Task: estimate the r²SCAN+rVV10 result for Cs3PaPu2S6 in C2/m (remark: metallic, and in good metals electrons carry most of the heat).
Answer: bulk over shear modulus 1.71, longitudinal sound speed 3.45 km/s, transverse sound speed 1.98 km/s, mean sound speed 2.20 km/s, Debye temperature 211 K and minimum lattice thermal conductivity 0.43 W/(m K)

Task: estimate the r2SCAN meta-GGA result for Li3Np2PuSe6 in C2/m.
Answer: site moments (Np) 3.72 μB and site moments (Pu) 4.87 μB

Task: estimate the r²SCAN+U result for Bi₄CoFe₃O₁₂ in P1, no. 1.
Answer: elastic constant (C11) 167 GPa, elastic constant (C12) 71.4 GPa, elastic constant (C13) 64.0 GPa, elastic constant (C22) 209 GPa, elastic constant (C23) 84.6 GPa and elastic constant (C33) 230 GPa

Task: estimate the r2SCAN meta-GGA result for RhPd4Pt3 in Pmm2.
Answer: states at the Fermi level per eV per atom of its element (Rh 4d) 1.42, states at the Fermi level per eV per atom of its element (Pd 4d) 1.16 and states at the Fermi level per eV per atom of its element (Pt 5d) 1.25